4H-SiC, P–Sc complex (P_Si–Sc_Si), 4H polytype, charge +1, spin 1/2, on the quasi-cubic site of Si and the quasi-cubic site of Si, about C1 symmetry, nucleus: C with 4 Si at 1.87 to 1.90 Å, 2.81 Å from the atom with the most spin / HSE06 / smallest-magnitude principal component of the carbon-13 HFC tensor 4.97 MHz / principal ¹³C hyperfine coupling constant of intermediate magnitude 5.15 MHz / ¹³C hyperfine principal value Azz (largest in magnitude) 26.5 MHz / core polarisation term of the ¹³C isotropic HFCC -7.73 MHz
bare TiN(100), Ru atom (bonded to 8 C) of intact adsorbed RuCpEt(CO)2, coverage 0.86 per nm² / RPBE ΔSCF on r2SCAN+rVV10 geometries (remark: its lab check passed, but had no case like this; its calibration, in a metal, may not carry over; less sure for a transition metal in a compound) / EB(Ru 3d5/2) (EF = 0, calibrated to one experimental line) 281.04 eV
Si on Ga's site with added H near the interface of Si3N4 on the polar faces of GaN, in the GaN, 0.8 Å away from interface 1 with Si3N4, gallium face (0001) / HISS (remark: one site in one model; one charge is only metastable; its depth differs with its charge; the same calculation in HSE06 missed its lab check) / defect transition level (+2/+1) above EV of GaN 4.39 eV
amorphous In-Ga-Zn oxide (In:Ga:Zn = 2:1:3), O atom (of a hydroxyl; neighbours Zn at 2.01 Å (which has 4 O), Ga at 2.19 Å (5 O), In at 2.21 Å (6 O); H at 0.980 Å; 0.98 Å from the defect) at interstitial H (charge +1; as a hydroxyl; nearest metals Zn at 2.3 Å, In at 2.3 Å, Zn at 2.4 Å, Ga at 2.7 Å and Zn at 3.0 Å), 1 eV broadening, energy scale calibrated to ZnO's measured peak / r2SCAN with half a core hole (remark: such values missed their lab check; a learned potential made the glass) / oxygen K-edge photoabsorption onset (defined by σ reaching 0.25 Mb) 533.42 eV / center of mass of the O K-edge XAS spectrum between 528 and 548 eV 540.24 eV / O K-edge XANES peak energy (peak 1 of 2) 536.1 eV / O K-edge XAS peak position (peak 2 of 2) 541.7 eV
V_O defect in the interface region of HfO2 on GaAs(110), 2.0 Å from the upper (110) face of GaAs, interface 1, into amorphous HfO2, 3 Hf bonded / r2SCAN (remark: one site in one model; shallow levels aren't counted; a lower structure may be missing) / charge state with minimum formation energy at the GaAs VBM 2 e / lowest-energy charge state with the Fermi level at the GaAs CBM 0.00 e
alpha-quartz SiO2 (P3_221), Zr–vacancy complex (Zr_Si–V_O), total magnetization (μB): 1 for q = +1, 0 for q = 0 / HSE06 (remark: one charge is never the lowest (negative U); such values missed their lab check) / emission bandwidth at 0 K for electron capture by a center of charge +1 0.71 eV / emission FWHM at 0 K for hole capture in charge state 0 0.67 eV
wurtzite GaN (P6_3mc), Sc–vacancy complex (Sc_Ga–V_Ga), charge -2, spin 1/2, about C1 symmetry, nucleus: Ga with 4 N at 1.92 to 1.96 Å, 1.92 Å from the atom with the most spin, the lower in isotropic coupling's size of 2 such / DD-PBE0 on HSE06 geometries (remark: the isotropic part lacks core polarization) / Fermi contact term for ⁶⁹Ga -97.1 MHz / axial hyperfine coupling constant b of ⁶⁹Ga (with A∥ = a + 2b) 0.94 MHz
surface reaction SiH3Cl* → SiH2Cl* + H* over NiSi(111) (Ni/Si termination) at an iPr-amd coverage of 1.3 per nm², 1.54 nm² cell, iPr-amd: N,N'-diisopropylacetamidinate / harmonic transition-state theory on RPBE//rev-vdW-DF2 (remark: an adsorbed state may be short-lived; getting through the layer probably has a higher barrier; no saddle, as the path falls straight to the products; the reactant is unbound in this method, so this means little) / lg(k_fwd/s⁻¹) at 200 °C 0.9 / lg(k_fwd/s⁻¹) at 300 °C 2.7 / lg(k_fwd/s⁻¹) at 400 °C 4.0
the gas-phase protolysis In(CH3)Cl2 + HCl → InCl3 + CH4 / PW6B95-D3(BJ)//ωB97X-D3(BJ) / enthalpy change of the reaction at 298 K -105.5 kJ mol⁻¹
surface-fluorinated monoclinic ZrO2(-111) (F coverage: 18.0 atoms/nm²), reaction Zr* + F* + Ga(NMe2)3(g) → Zr(NMe2)* + GaF(NMe2)2(g) at a top Zr atom (originally bonded to 6 F; already out on the surface, 6.4 Å from its lattice site), rebuilt surface geometry, in-plane cell area 1.33 nm² / RPBE//r2SCAN+rVV10 (remark: not checked against measurements; includes a rearrangement of the surface; the surface has many rebuilt forms, and lower ones may exist; the surface is metastable, as it has a lower form) / reaction energy of the ligand's uptake 0.81 eV
surface-fluorinated monoclinic ZrO2(-111) (F coverage: 18.0 atoms/nm²), ligand transfer F* + BCl3 → Cl* + BFCl2, which hands Cl to a top Zr atom (originally bonded to 5 F and 3 O; already with 1 Cl in place of as many F), lateral cell area of 1.33 nm² / rev-vdW-DF2//r2SCAN+rVV10 (remark: not checked against measurements; a surface atom is also pulled from its site; the product has a lower form; the starting surface has a lower form; the surface is metastable, as it has a lower form) / overall reaction energy, separated reactants to separated products 0.08 eV / desorption energy of the product molecule 0.25 eV
monoclinic HfO2(-111) hydroxylated to 2.3 bridged and 2.3 terminal OH groups/nm², N atom (in C9H16HfN2; bonded to 2 C and Hf, and to Hf of the surface; N-C 1.38 to 1.47 Å, N-Hf 2.30 Å, N-surface Hf 2.37 Å) of the adsorbed product of the step O-Hf(C5H5)(NMe2)2* + O → O-Hf(C5H5)(NMe2)(NMeCH2)* + OH (earlier: HfCp(NMe2)3 binds at O-H and loses NMe2 as HNMe2), at a coverage of 0.76/nm² / HSE06 ΔSCF on r2SCAN+rVV10 geometries (remark: its lab check passed, but had no case like this; the product may have lower forms) / BE(N 1s) relative to E_vac of the surface prior to adsorption (single-line experimental calibration) 403.66 eV